amorphous Al2O3 surface bearing 7.2 OH groups per nm², reaction [C4H12NSi]* + Mo(CO)6 → [C4H12NSi]Mo(CO)5* + CO at a full inhibitor layer of bis(dimethylamino)dimethylsilane (bound by SiMe2(NMe2)2 + H* → SiC4H12N* + C2H7N; 1.8 per nm²), cell footprint 1.11 nm², gas pressure set to 10 Pa by transition-state theory on rev-vdW-DF2//r²SCAN+rVV10 (remark: not checked against measurements; an unconfirmed saddle; one patch of a glass that a learned potential made; the slab has a lower form; with estimated vibrations) -> log10[k(250 °C)/s⁻¹] for the adsorbed precursor state reacting -6.0
amorphous HfO2 with 6.7 OH per nm², reaction HfCl4 → HfCl3* + Cl* at a full inhibitor layer of bis(dimethylamino)dimethylsilane (bound by SiMe2(NMe2)2 + H* → SiC4H12N* + C2H7N; 1.7 per nm²), 1.19 nm² cell, gas at 10 Pa by transition-state theory on ωB97M-V//r²SCAN+rVV10 (remark: not checked against measurements; includes a rearrangement of the surface; one patch of a glass that a learned potential made; with estimated vibrations) -> log10[k(250 °C)/s⁻¹] for the adsorbed precursor state reacting 1.3
methyl-functionalized amorphous SiO2 (model of SiOCH) with 2.8 Si-CH3/nm² and 1.4 OH/nm², reaction O-H* + SiH3Cl → O-SiH2Cl* + H2, cell footprint 1.45 nm², gas pressure set to 10 Pa by transition-state theory on ωB97M-V//r²SCAN+rVV10 (remark: r2SCAN+rVV10 missed its lab check on sticking probabilities; one patch of a glass that a learned potential made; the slab may have a lower form; with estimated vibrations) -> log10[k(250 °C)/s⁻¹] for the adsorbed precursor state reacting -3.3
amorphous Si3N4 with 4.3×10¹⁴ cm⁻² NH2 and 4.3×10¹⁴ cm⁻² NH, reaction [C2F3O2]* + HfCp(NMe2)3 → NMe2* + [C2F3O2]Hf(C5H5)(NMe2)2 (HfCp(NMe2)3 = (cyclopentadienyl)tris(dimethylamido)hafnium) at a full inhibitor layer of CF3COOH (bound by CF3COOH + NH2* → C2O2F3* + NH3; 3.4 per nm²), less one molecule per cell,, cell footprint 1.16 nm², gas pressure set to 10 Pa by transition-state theory on HSE06-D3(BJ)//r²SCAN+rVV10 (remark: not checked against measurements; a higher saddle may lie on the way; an unconfirmed saddle; its edge-sharing tetrahedra may be unusually reactive; one patch of a glass that a learned potential made; the slab has a lower form; with estimated vibrations) -> log10[k(250 °C)/s⁻¹] for the adsorbed precursor state reacting -24.9